Calculated properties

compound	method	remark	ETS (through-sheet penetration, free atom = 0) [eV]	relative energy of the pass-through transition state (zero: Ca atom in its bulk) [eV]	saddle-point energy for permeation through the sheet, relative to an adatom on the pristine sheet [eV]
one Ca atom on suspended single-layer 1T-SnS2 with a closest-spaced pair of V_S, one per face	r2SCAN+rVV10	this method missed its lab check; may not be converged	-2.40	-0.16	1.71